Simulation summary

Q: What does r²SCAN give for the (100) surface of Sc2BiSbO8 in Cmmm (10.0 Å film)?
A: The vacuum work function is 7.5 eV.